{"compound": "Al3 N4 Y1", "space_group": "Cm", "system": "substitutional As on the N site (As(N)), atomically ordered alloy, substitution at the 2a Wyckoff site, 4 neighbouring Al atoms, average site–Al distance 2.02 Å", "method": "DFT-HSE06", "remark": "a lower state may be missing; a further charge may be stable", "lowest stable charge [e]": 0.00}